Simulation summary

crystal  system  theory  remark  Cl 2p3/2 binding energy (referenced to the Fermi level, calibrated to one measured line) [eV]
bare Ir(111)  Cl atom (bonded to W) of intact adsorbed WOCl4, coverage 0.98 per nm²  RPBE ΔSCF on r²SCAN+rVV10 geometries  its lab check passed, but had no case like this; partly dissociated, with a bond stretched by over 18%; at best metastable, as a reacted form is lower; a charge-transfer final state, so the main line may lie higher  198.12
bare Co(0001)  Cl atom (bonded to Zr, and to Co of the surface; one of 2 alike) of intact adsorbed ZrCl4, coverage 1.19 per nm²  RPBE ΔSCF on r²SCAN+rVV10 geometries  its lab check passed, but had no case like this  198.49